Calculated properties

Formula & Case & Theory & Remark & Integrated IR absorption intensity per cell, polarised along the surface normal [km/mol] \\
\hline
NH$_{2}$-terminated α-cristobalite SiO$_{2}$(101) (4.9 NH$_{2}$/nm²) & band of the antisymmetric deformation of CH3 bonded to N (mixed with the antisymmetric deformation of CH3 bonded to C; 6 modes per cell) at the reacting site after the step N-H* + Hf(NEtMe)4 → N-Hf(NEtMe)3* + HNEtMe, 1.6 nm² surface cell & rev-vdW-DF2 & not checked against measurements; one of several forms of this termination; the product may have lower forms & 7.0 \\
dimerized Si(100) slab (2×1 reconstruction, one terminal H per dimer atom) & band of the bend of CH bonded to two C and Hf (mixed with the C-C stretch of CH bonded to two C and Hf; the 4th highest in wavenumber of 6 such; 2 modes per cell) at the reacting site after the step Si-H* + HfCp(NMe2)3 → Si-Hf(C5H5)(NMe2)2* + HNMe2, 1.2 nm² surface cell & r²SCAN+rVV10 & not checked against measurements; this method's intensities are noisy on Si and Ge, and weak ones by twofold or more; the product may have lower forms & 8.1 \\